Compound & System & Functional & Remark & Result \\
\hline
adsorbed MoF6 on Mo(321) with preadsorbed B at 16.2 atoms/nm² & simulation cell of 1.11 nm² in the surface plane & optB88-vdW//rev-vdW-DF2 & the same calculation in rev-vdW-DF2 missed its lab check on clean surfaces; the search may have missed a lower arrangement of the layer & binding energy to the surface (negative if bound) -2.25 eV \\
C2H6 adsorbed on amorphous HfO2 (F: 6.7 nm⁻²) & molecularly adsorbed at 0.84 per nm² & r²SCAN+rVV10 & not checked against measurements; one small patch, and a learned potential made the glass; the surface is metastable, as it has a lower form & ΔE_ads (negative means binding) -0.48 eV \\